First-principles data

At the SG4 level, orthorhombic CdSnAsP (space group Ama2) (C2 order with 58% unlike pairs) (remark: doubtful: it includes the strain energy of another functional's geometry) shows a ΔE relative to the I212121 configuration of 2.482 meV/atom.
At the PBEsol+D3(BJ) level, orthorhombic MgSnCSe (space group Amm2) (remark: doubtful: it includes the strain energy of another functional's geometry) shows a ΔE relative to the I212121 configuration of 35.82 meV/atom.
According to hybrid DFT (HSE06), triclinic AgInTeSe (space group P1) (P1 order with 58% unlike pairs) has a ΔE relative to the I212121 configuration of -0.374 meV/atom.
At the DFT (PBEsol) level, monoclinic AgAlSTe (space group C2) (C2 order) shows a ΔE relative to the I212121 configuration of 6.302 meV/atom.
At the DFT (PBEsol) level, monoclinic MgSiAsP (space group Cc) (P1 order with 67% unlike pairs) shows a ΔE relative to the I212121 configuration of -2.741 meV/atom.
At the PET-OMat-S (machine-learned potential) level, monoclinic KAlSeTe (space group Cc) shows a ΔE relative to the I212121 configuration of -12.21 meV/atom.